First-principles data

MgF₂ (Cmce); r2SCAN; hole conductivity effective mass (directional harmonic mean): 3.022 m0
C₂₃H₂₅NO₄ (P1̄), 2 GPa; HSE06+D3(BJ) (remark: doubtful: the cell isn't fully relaxed); softest optical mode frequency at q = 0 (negative if unstable): 44.87 cm⁻¹
GeWSSe₃ (Pm); r2SCAN+rVV10; E_form: -0.3 eV/atom
FeGaO₄ (P2₁/c); MACE-MPA-0 (machine-learned potential) (remark: not the ground state); softest optical mode frequency at q = 0 (negative if unstable): 109.7 cm⁻¹
Zr₃NbMg₂C₂ (P3m1); PBEsol; incompressibility: 96 GPa
YCrGa5 (P4/mmm), spins ferromagnetic; rMS-RPBEl; magnetization M: 0.4 μB per atom
LiBeP (P6₃/mmc); r2SCAN (remark: doubtful); lattice parameter c: 7.425 Å
Sc₆TeSe₄ (C2/m); r2SCAN; N(E) within ~0.4 eV of EF: 0.629 states/eV per atom
W₃Se₃S₂Te (Cm), shear strain of +2.25% between the [100] and [010] directions; HSE06+D3; E_onset (α = 10 μm⁻¹): 2.402 eV; optical reflectivity at a wavelength of 589 nm: 35.06 %; 589 nm refractive index: 3.903; Im(ñ) at 589 nm: 0.040; 193 nm refractive index: 2.538; Im(ñ) at 193 nm: 2.275
La₂Pd₂Ag (Cmmm), -1% equibiaxial strain in (001); r2SCAN; N(E) within ~0.2 eV of EF: 0.654 states/eV per atom; strain energy per atom: 1.918 meV atom⁻¹; mean in-plane normal stress in the tension-positive convention: -1.195 GPa
TaMnNi₆ (P4/mmm); rVV10 (remark: without LO-TO splitting); ω_max(Γ): 262 cm⁻¹
VNb₂Pt₂S₁₀ (P3̄m1); SCAN+rVV10; N(E) within ~0.4 eV of EF: 0.362 states/eV per atom; spin polarization around the Fermi energy: 35.06 %; maximum local spin moment: 1.302 μB
wurtz-stannite Cu₂ZnGeSe₄, under biaxial strain of +1.6% in the (100) plane, other dimensions fixed; r2SCAN; mean nearest-neighbour distance: 2.425 Å; smallest first-neighbour distance of copper: 2.420 Å; maximum first-shell Cu–neighbour separation r_max: 2.450 Å
B₂PN (Cmm2), Pmm2 ordering, 67% unlike pairs; LDA; calculated VBM–CBM gap: 0.6 eV
ZrWV2C4 (C2/m); PBEsol; Debye temperature from elastic wave velocities: 720.4 K
Pb₃Zn₂Te₅ (R3̄m); PBEsol; calculated VBM–CBM gap: 0.0 eV